Calculated properties

SrIn2AsP (space group P21/m) by r2SCAN+rVV10 => modulus of rigidity 29 GPa, Young's modulus 73 GPa
MgBaF4 (space group Cmc21) by r2SCAN => modulus of rigidity 34 GPa, Young's modulus 86 GPa; vs measured: shear modulus 33.18 GPa (orthorhombic, 293 K, Hill average of measured single-crystal constants, ultrasonic pulse)
HgK2GeTe4 (space group I-42m) by r2SCAN => modulus of rigidity 10 GPa, Young's modulus 25 GPa
Ta4Ba5O15 (space group P-3m1) by r2SCAN => modulus of rigidity 67 GPa, Young's modulus 172 GPa
SnZn2GeP4 (space group I-4) by r2SCAN => modulus of rigidity 49 GPa, Young's modulus 121 GPa
TaNbMo2C2N2 (space group Pmm2) by r2SCAN => modulus of rigidity 246 GPa, Young's modulus 600 GPa
Cd2TeO5 (space group C2/c) by r2SCAN => modulus of rigidity 37 GPa, Young's modulus 101 GPa
CoLaN2 (space group I-42d) by r2SCAN => modulus of rigidity 44 GPa, Young's modulus 121 GPa
Mo2U2C3 (space group C2/m) by r2SCAN => modulus of rigidity 92 GPa, Young's modulus 228 GPa
InAu2Sb (space group Pm) by r2SCAN => modulus of rigidity 21 GPa, Young's modulus 58 GPa
Mg5SiSb2 (space group R-3m) by r2SCAN+rVV10 => modulus of rigidity 29 GPa, Young's modulus 74 GPa
CdGe6Te7 (space group R3) by r2SCAN => modulus of rigidity 14 GPa, Young's modulus 35 GPa
CsRbMgGeTe4 (space group C2) by r2SCAN+rVV10 => modulus of rigidity 6 GPa, Young's modulus 17 GPa
Ti3Ca2N5 (space group R-3m) by r2SCAN => modulus of rigidity 157 GPa, Young's modulus 376 GPa
PtIrCo4 (space group P4/mmm) by r2SCAN => modulus of rigidity 70 GPa, Young's modulus 189 GPa
monoclinic wolframite-type WCuO4 (space group P2/c) by r2SCAN+U => modulus of rigidity 59 GPa, Young's modulus 156 GPa